Simulation summary

PET-OMAD-S (machine-learned potential) run on ordered In0.25Ga0.5Al0.25Sb0.5As0.5 [Cm, no. 8] finished: volume = 27.0 Å³ per atom
PBE+D3 run on BaSeS [Cc, no. 9], (010) surface, 7.2 Å slab finished: ionization potential = 3.71 eV
PBE run on ordered Mg0.2Cd0.2Zn0.6Se [R3m, no. 160], nitrogen-for-selenium substitution (site 4 of 5), 6.67% N doping finished: theoretical widest gap near the Fermi level = 0.925 eV, theoretical gap between filled and empty levels = 0.000 eV
LDA run on ordered Cd0.5Zn0.5ClBr [Cm, no. 8] finished: formation energy = -1.22 eV per atom
PBEsol run on MgMnGe [P4/nmm, no. 129], (001) surface, 19.3 Å slab finished: work function = 3.57 eV
LDA run on Cu2Al3 [Immm, no. 71] finished: density of states within about 0.2 eV of the Fermi level = 0.344 states/eV per atom
PBE run on ordered AlTe0.5Se0.25S0.25 [Pm, no. 6], phosphorus-for-sulfur substitution, 1 out of 4 finished: lattice constant a = 6.243 Å, lattice constant b = 3.986 Å, lattice constant c = 9.422 Å, mean distance from the doped site to its 3 nearest neighbours = 2.345 Å, change in volume per atom = 0.590 %
PBEsol run on FeB-type zirconium monosilicide, (010) surface, 7.6 Å slab finished: theoretical band gap = 0.00 eV [observed: bulk ZrSi (B27, Pnma): band gap = 0 eV (metallic, no gap)]
PET-OMat-S+D3(BJ) (machine-learned potential) run on In6Se5S [Cm], sheet, 2 layers finished: cleavage energy = 0.32 J/m²
PBE run on ordered In0.5Ga0.5P0.5As0.5 [Cm, no. 8], (010) surface, 10.2 Å slab finished: ionization potential = 4.99 eV
r2SCAN run on hexagonal cadmium monosulfide finished: formation energy = -0.83 eV per atom [observed: formation enthalpy = -161.9 kJ/mol, or -0.839 eV/atom (hexagonal)]
HSE06@PBE run on PbC2O4 [P-1], sheet, 2 layers finished: theoretical band gap = 4.35 eV